| Formula | Case | Functional | Remark | Minimum C(molecule)–H(inhibitor) distance [angstrom] | Ru height of the precursor above the pristine layer's top heavy atom [angstrom] | net Bader charge on the adsorbed molecule [e] |
|---|---|---|---|---|---|---|
| amorphous SiO₂ surface bearing 4.1 OH groups per nm² | tricarbonyl(trimethylenemethane)ruthenium adsorbed on a full inhibitor layer of benzoic acid (bound by PhCOOH + OH* → C7H5O2* + H2O; 3.4 per nm²), cell footprint 1.45 nm² | r2SCAN+rVV10 | one patch of a glass that a learned potential made; the slab has a lower form | 2.68 | 1.7 | -0.01 |